Within rev-vdW-DF2//r²SCAN+rVV10, the reaction Al(CH3COO)2* + F* → Al vacancy + AlF(CH3COO)2(g) at a top Al atom (originally bonded to 6 F) on α-AlF₃(011̄2) at the hexacoordinated surface site (1.92 nm² supercell) (remark: not checked against measurements; a state may be metastable) is found to have a ΔE_des of the etch product of 5.93 eV.
Within r2SCAN, a Zn atom (bonded to 4 O; 3.57 Å from the defect) at an O vacancy holding one H (charge +1; as H on metal; the missing O was bonded to 4 In and 1 Zn; nearest metals Zn at 2.1 Å, In at 2.3 Å, In at 2.3 Å, In at 2.5 Å and In at 2.7 Å) in amorphous In-Zn oxide (In:Zn = 2:1) (remark: such values missed their lab check; a learned potential made the glass) is found to have a QCC C_Q for Zn-67 of -25.7 MHz and a quadrupolar asymmetry of 0.69.